Calculations on the reaction [C6H4N3]* + MoO2Cl2 → Cl* + [C6H4N3]MoO2Cl at a full inhibitor layer of benzotriazole (bound by benzotriazole + OH* → C6H4N3* + H2O; 2.1 per nm²), less one molecule per cell, on amorphous SiO2 with 4.1 OH per nm² (1.45 nm² cell, gas at 10 Pa) with transition-state theory on optB88-vdW//r2SCAN+rVV10 (remark: not checked against measurements; an unconfirmed saddle; one patch of a glass that a learned potential made; the reference layer relaxed to a lower form; the slab has a lower form; with estimated vibrations) yield a log10(k/s⁻¹) from the adsorbed state at 400 °C of 2.0.